Simulation summary

DD-PBE0 on HSE06 geometries gives Cl on C's site next to Sc on Si's site in 4H-SiC (P63mc) (4H polytype, charge -1, spin 1/2, on the hexagonal site of C and the quasi-cubic site of Si, about C1 symmetry, nucleus: Si with 4 C at 1.88 to 1.89 Å and 1 Si at 2.63 Å, 2.63 Å from the atom with the most spin) (remark: rough, as it's sensitive to the k-mesh; the isotropic part lacks core polarization) an isotropic ²⁹Si hyperfine parameter A_iso of -43.6 MHz and an A_dip(²⁹Si) (A∥ = A_iso + 2A_dip) of -1.52 MHz.
DFT-HSE06 predicts that Fe_i–Au_Si in Si-I (charge -1, spin 2, about Cs symmetry, nucleus: Si with 3 Si at 2.34 to 2.39 Å, 1 Au at 2.44 Å and 1 Fe at 2.63 Å, 2.63 Å from the atom with the most spin, mean of 2 alike) (remark: the ground state is unsure; the isotropic part lacks core polarization) has an isotropic ²⁹Si hyperfine parameter A_iso of -22.6 MHz and an A_dip(²⁹Si) (A∥ = A_iso + 2A_dip) of -4.31 MHz.